DFT results

According to scalar-relativistic r2SCAN, an isolated pair of neutral In and Sb atoms (lowest electronic state found, spin-unrestricted) has a mean-square total spin ⟨S²⟩ at a distance of 0.35 Å of 0.00, a mean-square total spin ⟨S²⟩ at a distance of 0.4 Å of 0.00, a mean-square total spin ⟨S²⟩ at a distance of 0.45 Å of 0.00, a mean-square total spin ⟨S²⟩ at a distance of 0.5 Å of 2.01, a mean-square total spin ⟨S²⟩ at a distance of 0.6 Å of 2.00 and a mean-square total spin ⟨S²⟩ at a distance of 0.7 Å of 2.01.
At the PBEsol ΔSCF on r2SCAN+rVV10 geometries level, an O atom (bonded to C and Al, and to Si of the surface) of intact adsorbed AlMe2(OiPr) on dehydrated a-SiO2 (strained, exposed Si sites, 1.4 free OH nm⁻²) (surface coverage 0.69 nm⁻²) (remark: not checked against measurements; one small patch, and a learned potential made the glass; the surface is metastable, as it has a lower form; at best metastable, as a reacted form is lower) shows an O 1s core-electron binding energy shift (ΔCEBE) from O bonded to both C and Al in an isolated (CH3)2AlOCH(CH3)2 molecule of 1.97 eV.